We ran GAM on monoclinic ScZrFeGe₂ in C2/m, No. 12 and found that its average volume per atom is 17 Å³/atom.
When Nb2Ir5Mn in Amm2 is calculated with PET-OMat-S (machine-learned potential), the average volume per atom is 15 Å³/atom.
When tetragonal Mn₂RuGa in P4/mmm, No. 123 is calculated with MS-B86bl (remark: not the ground state), the average volume per atom is 13 Å³/atom.
When Zr4ZnCdO in P-1 is calculated with r2SCAN, the average volume per atom is 18 Å³/atom.
When orthorhombic Lu₄CS₃ in Cmmm, No. 65 is calculated with SevenNet-0 (machine-learned potential), the average volume per atom is 19 Å³/atom.
When Be5Fe in F-43m (+1.5% uniaxial strain along [001]) is calculated with r2SCAN, the average volume per atom is 8 Å³/atom.
We ran revTPSS on tetragonal ordered Sr₀.₅Ca₀.₅Te₂ in P4/nbm, No. 125 and found that its average volume per atom is 33 Å³/atom.
When tetragonal Mg₂Ta₂Sc in I4/mmm, No. 139 is calculated with MS2, the average volume per atom is 20 Å³/atom.
When cubic BiNiO₃ in Pm3̄m, No. 221 is calculated with r2SCAN, the average volume per atom is 11 Å³/atom.
When monoclinic Ni₂CuSe₆ in C2/m, No. 12 is calculated with r²SCAN+rVV10, the average volume per atom is 18 Å³/atom.
When hexagonal Ti₆IrGa₂ in P6̄2m, No. 189 is calculated with PBEsol, the average volume per atom is 16 Å³/atom.
We ran r2SCAN on trigonal In₃Ag₂Co₂Sb₃ in P3m1, No. 156 and found that its average volume per atom is 21 Å³/atom.